Cl adsorbed on clean Au(111), coverage 13.7 nm⁻², 0.87 nm² cell by rev-vdW-DF2//r2SCAN+rVV10 (remark: a rebuilt layer, which a real surface needn't reach; r2SCAN+rVV10 missed its lab check on level shifts) -> work function 7.48 eV, work function change relative to the unmodified surface 2.04 eV
Br adsorbed on clean Rh(100), coverage 13.9 nm⁻², 1.15 nm² cell by RPBE//r2SCAN+rVV10 (remark: a rebuilt layer, which a real surface needn't reach; its electronic state is in doubt; r2SCAN+rVV10 missed its lab check on level shifts) -> work function 5.31 eV, work function change relative to the unmodified surface 0.39 eV
F adsorbed on clean Ag(100), coverage 18.1 nm⁻², 1.33 nm² cell by r2SCAN+rVV10 (remark: a rebuilt layer, which a real surface needn't reach; this method missed its lab check on level shifts) -> work function 6.21 eV, work function change relative to the unmodified surface 1.93 eV
F adsorbed on clean Ir(100), coverage 3.4 nm⁻², 1.18 nm² cell by r2SCAN+rVV10 (remark: this method missed its lab check on level shifts) -> work function 6.06 eV, work function change relative to the unmodified surface 0.33 eV
Cl adsorbed on clean Ta(110), coverage 1.1 nm⁻², 0.92 nm² cell by RPBE//r2SCAN+rVV10 (remark: r2SCAN+rVV10 missed its lab check on level shifts) -> work function 4.48 eV, work function change relative to the unmodified surface -0.15 eV
trigonal intermetallic Ni2Al3 (P-3m1, No. 164), free-standing 1.4 nm thick (11-20) film, 7 atomic layers by RPBE on rescaled r2SCAN geometries (remark: this method missed its lab check on elements' work functions) -> work function 4.60 eV
TaC (Fm-3m), free-standing 1.93 nm thick (111) film, 15 atomic layers, both faces Ta-terminated by RPBE on rescaled r2SCAN geometries (remark: this method missed its lab check on elements' work functions) -> work function 4.62 eV
C54-type TiSi2(001), clean and reconstructed, after F adsorption at 15.3 nm⁻², 1.57 nm² cell by rev-vdW-DF2//r2SCAN+rVV10 (remark: a rebuilt layer, which a real surface needn't reach) -> work function 5.60 eV, work function change relative to the unmodified surface 1.02 eV
orthorhombic nickel silicide NiSi (Pnma, No. 62), free-standing 1.11 nm thick (001) film, 16 atomic layers, both faces Si-terminated and cut 0.59 Å above the next Ni layer, with 5.9 O atoms/nm² adsorbed in an ordered layer on the top face by PBEsol on rescaled r2SCAN geometries (remark: this method missed its lab check on elements' work functions) -> (Φ_top + Φ_bottom)/2 4.96 eV
initially bare ZrN(100), after adsorbing 1.2 Cl per nm², 0.84 nm² cell by RPBE//r2SCAN+rVV10 -> work function 3.36 eV, work function change relative to the unmodified surface 1.24 eV
I adsorbed on clean Nb(110), coverage 1.1 nm⁻², 0.92 nm² cell by RPBE//r2SCAN+rVV10 (remark: r2SCAN+rVV10 missed its lab check on level shifts) -> work function 4.15 eV, work function change relative to the unmodified surface -0.24 eV
cubic hafnium nitride HfN (Fm-3m, No. 225), free-standing 0.8 nm diameter [110] nanowire, 14 atoms per repeat, as Hf7N7 by RPBE on rescaled r2SCAN geometries (remark: this method missed its lab check on elements' work functions) -> work function 3.43 eV